When a Zn atom (bonded to 4 O; 3.70 Å from the defect) at an O vacancy (charge +2; the missing O was bonded to 4 Zn; nearest metals Zn at 2.4 Å, Zn at 2.5 Å, Zn at 2.5 Å, Zn at 2.6 Å and Zn at 2.8 Å) in amorphous In-Zn mixed oxide with a molar In-to-Zn ratio of 1:3 is calculated with LAK on r²SCAN geometries (remark: such values missed their lab check; a learned potential made the glass), the nuclear quadrupole coupling constant C_Q of ⁶⁷Zn is 16.6 MHz.
When oxygen interstitial in an amorphous HfO2 capacitor stack with W(110) electrodes (interface #2, 2.2 Å from the electrode's outermost atomic layer, 8.8×10¹³/cm²) is calculated with PBEsol (remark: one site in one model; includes another atom's leaving its site; includes a wider rearrangement of the stack; not checked against measurements), the E_f at the electrode's E_F (O2 molecule reference) is -4.69 eV.
We ran PBE0-D3(BJ) on the gas-phase reaction Pb(OEt)4 → Pb(OEt)3 + OEt (remark: not checked against measurements) and found that its reaction enthalpy for bond cleavage at 298 K is 160.0 kJ/mol and its ΔS of reaction at T = 298 K and p = 1 bar is 206 J/(mol K).
When the reaction [C4H9O3P]H* + Hf(NMe2)4 → [C4H9O3P]Hf(NMe2)3* + HNMe2 (Hf(NMe2)4 = tetrakis(dimethylamido)hafnium) at a full inhibitor layer of butylphosphonic acid (bound by BuPO3H2 + OH* → PC4H10O3* + H2O; 5.6 per nm²) on Cu2O(100) with 5.6 bridging OH per nm² (a model of copper's native oxide) (1.43 nm² cell) is calculated with r²SCAN+rVV10 (remark: not checked against measurements; from a constrained structure, not a true saddle), the ΔE_TS (vs. separated reactants) is 4.68 eV and the surface reaction barrier starting from the adsorbed state is 5.24 eV.
We ran PBEsol on the band of the Si-O stretch of OH bonded to Si (mixed with the motion of the slab's own bonds; the 3rd highest in wavenumber of 3 such; 2 modes per cell) at the reacting site after the step O-SiHCl2* + H2O → O-SiHCl(OH)* + HCl (earlier: SiHCl3 binds at O-H and loses Cl as HCl) on amorphous SiO2 with 4.1 OH per nm² (1.5 nm² cell) (remark: not checked against measurements; one small patch, and a learned potential made the glass; the product may have lower forms) and found that its infrared band strength per cell for out-of-plane polarisation is 48 km/mol.
We ran r²SCAN + T-matrix and Boltzmann transport on substitutional C on the Si site in beta-trisilicon tetranitride in P6_3/m, no. 176 (neutral defect, directionally averaged) (remark: this method missed its lab check; this method makes the pure crystal's conductivity far too high; a defect's relative effect may be much too large) and found that its critical defect concentration for a 10% drop in κ_L at room temperature is 3.3e+19 cm⁻³ and its critical defect concentration for a 50% drop in κ_L at room temperature is 5.4e+20 cm⁻³.
We ran PBE0-D3(BJ)//ωB97X-D3(BJ) on the gas-phase dissociative electron attachment e⁻ + AsFCl → AsCl + F⁻ (remark: not checked against measurements) and found that its thermodynamic energy threshold E_thr at 0 K is 1.06 eV.
We ran LAK on r²SCAN geometries on an O atom (bonded to 1 In, 1 Ga and 1 Zn; 3.68 Å from the defect) at an O vacancy (charge 0; the missing O was bonded to 1 Ga and 3 Zn; nearest metals Ga at 1.5 Å, Zn at 1.5 Å, Zn at 2.6 Å, Zn at 2.7 Å and Ga at 3.6 Å) in InGaZnO4 in the amorphous state (remark: such values missed their lab check; a learned potential made the glass) and found that its ¹⁷O quadrupole coupling constant (C_Q) is 4.54 MHz.
When a pair of neutral Xe and La atoms in vacuum (for the lowest-energy unrestricted determinant found) is calculated with scalar-relativistic MP2 (remark: less sure, as one determinant describes the pair poorly; unlike r2SCAN's), the net number of unpaired spins at a separation of 1.4 Å is 1.
We ran RPBE//rev-vdW-DF2 on the reaction HI* + Cl* → HCl* + I* on Ru(0001) precovered with 7.9 Cl per nm² (A = 1.02 nm²) (remark: the barrier may be too high, as the path starts above the reactants' lowest state) and found that its reverse E_a relative to isolated adsorbed products is 2.07 eV.
We ran rev-vdW-DF2 on Ru_Mo point defect in suspended monolayer 2H-MoSe2 (remark: such values missed their lab check) and found that its (0/−1) level relative to the valence band maximum is 1.54 eV, its (0/−1) level's depth below the conduction band minimum is -0.05 eV and its absolute (0/-1) transition level (vacuum level = 0) is -3.99 eV.
We ran rev-vdW-DF2 on substitutional Sb at a top-layer Si site of the Si-terminated tetragonal MoSi2(112) surface and found that its height of Sb relative to the top atomic plane of the clean surface is 0.62 Å, its Sb off-centering distance is 0.63 Å, its minimum Sb–Si interatomic distance is 2.77 Å, its minimum Sb–Mo interatomic distance is 2.85 Å, its Bader charge on Sb is 0.09 e and its largest shift in a host atom's position is 0.11 Å.